Calculated properties

formula & space group & functional & result \\
\hline
F$_6$PdTlZn & Imma & r2SCAN & average partial charge on thallium by Bader partitioning 0.93 e; average partial charge on zinc by Bader partitioning 1.55 e; average partial charge on palladium by Bader partitioning 1.61 e; average partial charge on fluorine by Bader partitioning -0.68 e \\
O$_5$Ra$_4$Rb & C2/m & r2SCAN & average partial charge on rubidium by Bader partitioning 0.80 e; average partial charge on radium by Bader partitioning 1.54 e; average partial charge on oxygen by Bader partitioning -1.39 e \\
B$_2$CoTa$_2$ & P4/mbm & r2SCAN & average partial charge on tantalum by Bader partitioning 1.40 e; average partial charge on cobalt by Bader partitioning -0.25 e; average partial charge on boron by Bader partitioning -1.27 e \\
Fe$_2$Nb$_2$Ta$_3$ & I4/mmm & r2SCAN & average partial charge on tantalum by Bader partitioning 0.49 e; average partial charge on niobium by Bader partitioning 0.06 e; average partial charge on iron by Bader partitioning -0.79 e \\
C$_7$H$_5$ClO$_2$Ru & P2$_1$/c & r²SCAN+rVV10 & average partial charge on ruthenium by Bader partitioning 0.93 e; average partial charge on hydrogen by Bader partitioning 0.14 e; average partial charge on carbon by Bader partitioning 0.20 e; average partial charge on oxygen by Bader partitioning -1.20 e; average partial charge on chlorine by Bader partitioning -0.60 e \\
AgInNi & Cmcm & r2SCAN & average partial charge on nickel by Bader partitioning -0.26 e; average partial charge on silver by Bader partitioning -0.15 e; average partial charge on indium by Bader partitioning 0.41 e \\
BaMg$_2$Tl$_2$ & I4/mmm & r2SCAN & average partial charge on barium by Bader partitioning 1.25 e; average partial charge on magnesium by Bader partitioning 1.29 e; average partial charge on thallium by Bader partitioning -1.92 e \\
AlGe & Cmc2$_1$ & r2SCAN & average partial charge on aluminum by Bader partitioning 1.73 e; average partial charge on germanium by Bader partitioning -1.73 e \\
Sr3ZnAl4O10 & Pca21 & r2SCAN & average partial charge on strontium by Bader partitioning 1.63 e; average partial charge on zinc by Bader partitioning 1.28 e; average partial charge on aluminum by Bader partitioning 2.55 e; average partial charge on oxygen by Bader partitioning -1.64 e \\
C$_8$H$_{13}$NO$_6$ & P2$_1$ & r²SCAN+rVV10 & average partial charge on carbon by Bader partitioning 0.40 e; average partial charge on hydrogen by Bader partitioning 0.15 e; average partial charge on oxygen by Bader partitioning -0.93 e; average partial charge on nitrogen by Bader partitioning 0.45 e \\
HfCo2Pd & P4/mmm & r2SCAN & average partial charge on hafnium by Bader partitioning 1.62 e; average partial charge on cobalt by Bader partitioning -0.31 e; average partial charge on palladium by Bader partitioning -1.00 e \\
K$_2$MnS$_2$ & Ibam & r²SCAN+rVV10 & average partial charge on potassium by Bader partitioning 0.80 e; average partial charge on manganese by Bader partitioning 1.11 e; average partial charge on sulfur by Bader partitioning -1.35 e \\
AuCTi$_3$ & Cmcm & r2SCAN & average partial charge on titanium by Bader partitioning 1.39 e; average partial charge on gold by Bader partitioning -2.00 e; average partial charge on carbon by Bader partitioning -2.18 e \\
K$_3$O$_8$V$_3$ & P$\bar{3}$m1 & r²SCAN+U & average partial charge on potassium by Bader partitioning 0.86 e; average partial charge on vanadium by Bader partitioning 2.18 e; average partial charge on oxygen by Bader partitioning -1.14 e \\
Fr$_5$IrO$_6$ & C2/m & r2SCAN & average partial charge on francium by Bader partitioning 0.85 e; average partial charge on iridium by Bader partitioning 2.36 e; average partial charge on oxygen by Bader partitioning -1.10 e \\
Ca4YAg5 & P4/mmm & r2SCAN & average partial charge on calcium by Bader partitioning 1.34 e; average partial charge on yttrium by Bader partitioning 1.60 e; average partial charge on silver by Bader partitioning -1.39 e \\